{"compound": "MoIr", "space_group": "P-6m2", "system": "(11-20) surface, 5.5 Å film", "method": "DFT (PBEsol)", "calculated band gap [eV]": 0.00, "experiment": "bulk MoIr (Pmma): band gap 0 eV (a metal, no gap)"}
{"compound": "(11-20)-oriented ordered Hg₀.₅Zn₀.₅Se₀.₅Te₀.₂₅S₀.₂₅ surface", "space_group": "No. 160", "system": "4.3-Å-thick slab", "method": "DFT (PBE)", "electron affinity [eV]": 3.94}
{"compound": "ordered In₀.₅Ga₀.₂₅Al₀.₂₅Sb₀.₃₇₅As₀.₆₂₅", "space_group": "No. 8", "method": "DFT (r2SCAN)", "remark": "doubtful: it includes the strain energy of another functional's geometry", "formation energy [eV/atom]": -0.34}
{"compound": "Pd", "space_group": "Fm-3m", "system": "(111) surface, 13.4 Å film", "method": "PET-OMat-S (machine-learned potential)", "surface energy [J/m2]": 1.27, "experiment": "Pd (fcc, Fm-3m): mean surface energy 2.1 J/m²"}
{"compound": "bcc tantalum", "method": "LDA (VWN)", "density of states within about 0.2 eV of the Fermi level [states/eV per atom]": 1.387, "mean Fermi velocity [10⁵ m/s]": 5.885}
{"compound": "GaIn₂P₃", "space_group": "No. 44", "system": "neutral point defect V_{P} (next to 2 Ga and 2 In), supercell of 30 atoms", "method": "DFT (PBEsol)", "mean outward shift of the defect site's first shell of neighbours [Å]": -0.066, "largest shift of a host atom [Å]": 0.494}
{"compound": "ZrPtSi2", "space_group": "Pmn21", "method": "PET-OMat-S (machine-learned potential)", "shear modulus (Hill average) [GPa]": 54.82, "Young's modulus (Hill average) [GPa]": 146.7}
{"compound": "(10-10)-oriented Al₅Nb surface", "space_group": "No. 182", "system": "4.3-Å-thick slab", "method": "MACE-MPA-0 (machine-learned potential)", "surface energy [J/m2]": 1.80}